Calculated properties

Compound  Space group  observed  Theory  Result
trigonal Zr$_{2}$OCl  P$\bar{3}$m1  -  r2SCAN+rVV10  ρ 5.17 g/cm^3; E$_{coh}$ 6.11 eV per atom; DOS at E$_{F}$ 0.57 per eV per atom
cubic ReMn$_{2}$H$_{6}$  Fm$\bar{3}$m  -  r2SCAN+rVV10  ρ 7.22 g/cm^3; E$_{coh}$ 3.21 eV per atom; DOS at E$_{F}$ 0.152 per eV per atom
cubic RbPaS$_{3}$  Pm$\bar{3}$m  -  r2SCAN+rVV10  ρ 4.77 g/cm^3; energy relative to the most stable decomposition products -56 meV/atom; E$_{coh}$ 5.19 eV per atom
Gd3Mg2Au5  R-3m  -  DFT-PBE  ρ 11.30 g/cm^3; energy relative to the most stable decomposition products 12 meV/atom; E$_{coh}$ 3.70 eV per atom; DOS at E$_{F}$ 0.61 per eV per atom
trigonal Rb$_{2}$BaHfGe$_{2}$O$_{8}$  P$\bar{3}$m1  -  DFT (r2SCAN)  ρ 5.79 g/cm^3; E$_{coh}$ 5.37 eV per atom
orthorhombic TiIrP  Pnma  -  DFT (r2SCAN)  ρ 10.84 g/cm^3; energy relative to the most stable decomposition products -91 meV/atom; E$_{coh}$ 6.20 eV per atom; DOS at E$_{F}$ 0.20 per eV per atom
GePO2F5  I212121  -  DFT (r2SCAN)  ρ 2.73 g/cm^3; energy relative to the most stable decomposition products -11 meV/atom; E$_{coh}$ 4.44 eV per atom
rhombohedral SbAs  R3m  SbAs (hexagonal, R-3m): density = 6 g/cm³ (298 K)  r2SCAN+rVV10  ρ 6.31 g/cm^3; energy relative to the most stable decomposition products -11 meV/atom; E$_{coh}$ 2.94 eV per atom; DOS at E$_{F}$ 0.09 per eV per atom
rhombohedral Ca$_{3}$WO$_{6}$  R3  -  DFT (r2SCAN)  ρ 4.99 g/cm^3; energy relative to the most stable decomposition products 30 meV/atom; E$_{coh}$ 6.16 eV per atom
tetragonal Tm$_{2}$CO  I4$_{1}$/amd  -  DFT (r2SCAN)  ρ 10.65 g/cm^3; energy relative to the most stable decomposition products -80 meV/atom; DOS at E$_{F}$ 0.03 per eV per atom
trigonal MgZr$_{2}$Cu$_{3}$  P$\bar{3}$m1  -  DFT-PBE  ρ 6.51 g/cm^3; E$_{coh}$ 4.22 eV per atom; DOS at E$_{F}$ 0.84 per eV per atom
cubic K$_{2}$TlBi  Fm$\bar{3}$m  -  DFT-PBE  ρ 5.36 g/cm^3; energy relative to the most stable decomposition products 58 meV/atom; E$_{coh}$ 1.81 eV per atom
trigonal EuMn$_{2}$P$_{2}$  P$\bar{3}$m1  -  DFT (r2SCAN)  ρ 5.41 g/cm^3; energy relative to the most stable decomposition products -155 meV/atom; E$_{coh}$ 4.10 eV per atom; DOS at E$_{F}$ 0.43 per eV per atom
monoclinic Ag$_{7}$ZrF$_{15}$  Cm  -  DFT (r2SCAN)  ρ 5.59 g/cm^3; energy relative to the most stable decomposition products 14 meV/atom; E$_{coh}$ 3.57 eV per atom; DOS at E$_{F}$ 0.26 per eV per atom
tetragonal MgNiSb  P4/nmm  -  DFT-PBEsol  ρ 6.29 g/cm^3; DOS at E$_{F}$ 0.44 per eV per atom
NaPd3O4  Pm-3n  -  DFT (r2SCAN)  ρ 7.42 g/cm^3; energy relative to the most stable decomposition products -56 meV/atom; E$_{coh}$ 3.98 eV per atom; DOS at E$_{F}$ 0.31 per eV per atom